crystal  system  method  result
Co at the Σ7 (21-30)[0001] symmetric tilt grain boundary in hcp Ru  substituting for Ru, 3.28 solute atoms per nm²  DFT-r2SCAN  minimum Co-Ru internuclear distance 2.35 Å; Bader charge q_B of the Co impurity 0.17 e; Δδ_n (normal expansion, relative to clean GB) -0.15 Å
Co substituting for Ru at the Σ3 (111)[1-10] symmetric tilt grain boundary in CsCl-type RuAl  1.62 solute atoms per nm²  DFT-r2SCAN  minimum Co-Ru internuclear distance 2.31 Å; minimum Co-Al internuclear distance 2.51 Å; Bader charge q_B of the Co impurity -1.29 e; Δδ_n (normal expansion, relative to clean GB) -0.04 Å